Simulation summary

crystal & system & theory & remark & result \\
\hline
Ni-containing symmetric tilt CSL boundary Σ13 (431)[-111] in fcc-Cu & substitutional at Cu site, 3.07 solute atoms/nm² & PBEsol + Landauer transport & the same calculation in r2SCAN missed its lab check on pure metals' clean boundaries; the solute hardly binds there; the solute's site lies off the boundary plane; may not be converged & excess specific resistance relative to the clean boundary 0.040 fΩ m²; specific resistance 0.181 fΩ m²; mean reflection coefficient for electrons 17.3 %; Landauer conductance per unit area 0.9573 ×10¹⁵ S/m² \\
asymmetric coincidence boundary in fcc Ir (Σ27, 35.4°, (1 -4 1)∥(-11 -4 5)) with an C interstitial & number 105 of 148 candidate sites, most stable first, ranked by a machine-learned force field, solute areal density 1.06 nm⁻² & r2SCAN + Landauer transport & this method missed its lab check on pure metals' clean boundaries & excess specific resistance relative to the clean boundary 0.061 fΩ m²; specific resistance 0.683 fΩ m²; mean electron reflectivity seen from the (1 -4 1) grain 58.6 %; mean electron reflectivity seen from the (-11 -4 5) grain 57.7 %; Landauer conductance per unit area 0.8516 ×10¹⁵ S/m² \\
C in bcc W (at the Σ3 (110) twist GB) & interstitial solute, N/A = 2.35 nm⁻² & r2SCAN + Landauer transport & this method missed its lab check on pure metals' clean boundaries; the functionals differ widely on the added resistance; may not be converged & excess specific resistance relative to the clean boundary -0.14 fΩ m²; specific resistance 1.37 fΩ m²; mean reflection coefficient for electrons 52.3 %; Landauer conductance per unit area 0.3828 ×10¹⁵ S/m² \\
Ni at the (11-23)[1-100] symmetric tilt grain boundary in hcp Ru & substituting for Ru, 3.63 solute atoms per nm² & LAK + Landauer transport & the same calculation in r2SCAN missed its lab check on pure metals' clean boundaries; the solute changed the boundary's structure; may not be converged & excess specific resistance relative to the clean boundary -0.034 fΩ m²; specific resistance 0.623 fΩ m²; mean reflection coefficient for electrons 52.1 %; Landauer conductance per unit area 0.8366 ×10¹⁵ S/m² \\